DFT results

- baddeleyite-type hafnium oxide, Zr–Ti defect pair (Zr_Hf–Ti_Hf): r2SCAN minimum energy found with respect to the nearest pair for charge 0 and defect–defect distance 4.54 Å 0.01 eV
- beta-Ga2O3 [C2/m], C on O's site next to Hf on Ga's site: r2SCAN minimum energy found with respect to the nearest pair for charge -1 and defect–defect distance 3.64 Å -0.25 eV
- bixbyite In2O3 [Ia-3], Hf on In's site next to Ti on In's site: r2SCAN minimum energy found with respect to the nearest pair for charge +2 and defect–defect distance 5.08 Å 0.03 eV, minimum energy found with respect to the nearest pair for charge +2 and defect–defect distance 5.13 Å 0.04 eV
- m-zirconia, Ge–Al defect pair (Ge_Zr–Al_Zr): r2SCAN minimum energy found with respect to the nearest pair for charge -1 and defect–defect distance 4.56 Å 0.16 eV
- 4H-silicon carbide [P63mc], Ti–O defect pair (Ti_Si–O_C): r2SCAN minimum energy found with respect to the nearest pair for charge +2 and defect–defect distance 3.61 Å 0.87 eV
- wurtzite GaN [P63mc], Al on Ga's site next to Mg on Ga's site: r2SCAN minimum energy found with respect to the nearest pair for charge -1 and defect–defect distance 4.5 Å 0.02 eV
- zinc-blende gallium arsenide [F-43m], Mg–Mg defect pair (Mg_Ga–Mg_Ga): r2SCAN minimum energy found with respect to the nearest pair for charge -2 and defect–defect distance 5.67 Å -0.09 eV
- diamond cubic Si [Fd-3m], Ge on Si's site next to In on Si's site: r2SCAN minimum energy found with respect to the nearest pair for charge -1 and defect–defect distance 3.85 Å 0.05 eV, minimum energy found with respect to the nearest pair for charge -1 and defect–defect distance 4.52 Å 0.02 eV, minimum energy found with respect to the nearest pair for charge -1 and defect–defect distance 5.45 Å 0.03 eV
- wurtzite zinc oxide [P63mc], vacancy–Si defect pair (Vac_O–Si_Zn): r2SCAN (remark: Si_Zn–v_O(+4) may not be converged) minimum energy found with respect to the nearest pair for charge +4 and defect–defect distance 3.23 Å 0.04 eV, minimum energy found with respect to the nearest pair for charge +4 and defect–defect distance 3.79 Å -0.25 eV, minimum energy found with respect to the nearest pair for charge +4 and defect–defect distance 4.57 Å -0.33 eV
- InGaZnO4 (IGZO) [P2/m], Si–Si defect pair (Si_Ga–Si_Ga), an ordered alloy: r2SCAN minimum energy found with respect to the nearest pair for charge +2 and defect–defect distance 4.51 Å 0.53 eV, minimum energy found with respect to the nearest pair for charge +2 and defect–defect distance 4.61 Å 0.41 eV